* α-AlF3(11-20), reaction Al(py)* + pyridine(g) → Al(py)2* (py = pyridine) at a top Al atom (originally bonded to 5 F), 1.39 nm² cell: RPBE//r²SCAN+rVV10 (remark: not checked against measurements; a state may be metastable) ΔE of ligand uptake -0.04 eV
* (-111) face of β-ZrF4, reaction ZrI3* + F* + HI(g) → ZrI4* + HF(g) at a top Zr atom (originally bonded to 6 F), lateral cell area of 1.80 nm²: rev-vdW-DF2//r²SCAN+rVV10 (remark: not checked against measurements) ΔE of ligand uptake 1.01 eV
* hexacoordinate site on the (01-12) face of GaF3, reaction Ga* + F* + Si(CH3)3(OCH3)(g) → Ga(OCH3)* + SiF(CH3)3(g) at a top Ga atom (originally bonded to 6 F), lateral cell area of 2.01 nm²: RPBE//r²SCAN+rVV10 (remark: not checked against measurements; a state may be metastable) ΔE of ligand uptake -0.54 eV
* (10-14) surface of CoCl2 with one extra CoCl2 unit, reaction Co* + Cl* + H(Me2amd)(g) → Co(Me2amd)* + HCl(g) (Me2amd = N,N'-dimethylacetamidinate) at the added Co atom (originally bonded to 4 Cl), lateral cell area of 1.49 nm²: r²SCAN+rVV10 (remark: not checked against measurements; another spin state is close in energy) ΔE of ligand uptake -0.50 eV
* HfF4(-111) facet, reaction Hf(OCH3)* + F* + Si(CH3)3(OCH3)(g) → Hf(OCH3)2* + SiF(CH3)3(g) at a top Hf atom (originally bonded to 6 F), lateral cell area of 1.78 nm²: r²SCAN+rVV10 (remark: not checked against measurements; a state may be metastable) ΔE of ligand uptake -0.32 eV
* bixbyite-structure In2O3(111) fluorinated to 3.4 F per nm², reaction InI2* + F* + HI(g) → InI3* + HF(g) at a top In atom (originally bonded to 3 O and 3 F), lateral cell area of 1.78 nm²: r²SCAN+rVV10 (remark: not checked against measurements; a state may be metastable) ΔE of ligand uptake -0.32 eV
* GaN(0001), with three Cl for every four top Ga atoms, reaction Ga(CH3COO)* + Cl* + CH3COOH(g) → Ga(CH3COO)2* + HCl(g) at a top Ga atom (originally bonded to 3 N and 2 Cl), 1.05 nm² cell: HSE06-D3(BJ)//r²SCAN+rVV10 (remark: not checked against measurements; a state may be metastable; the polar slab has an unscreened field) ΔE of ligand uptake 3.29 eV
* F-covered monoclinic HfO2(-111), 18.3 F atoms/nm², reaction Hf(hfac)2* + F* + Hhfac(g) → Hf(hfac)3* + HF(g) at a top Hf atom (originally bonded to 6 F; already out on the surface, 6.3 Å from its lattice site), rebuilt surface geometry, in-plane cell area 1.31 nm²: ωB97M-V//r²SCAN+rVV10 (remark: not checked against measurements; crowded by its periodic images; the surface has many rebuilt forms, and lower ones may exist; the surface is metastable, as it has a lower form) ΔE of ligand uptake 0.28 eV
* ScF3(100) at its sixfold site, reaction Sc(HCOO)2* + F* + HCOOH(g) → Sc(HCOO)3* + HF(g) at a top Sc atom (originally bonded to 6 F), 1.62 nm² cell: HSE06-D3(BJ)//r²SCAN+rVV10 (remark: not checked against measurements; a state may be metastable) ΔE of ligand uptake 0.12 eV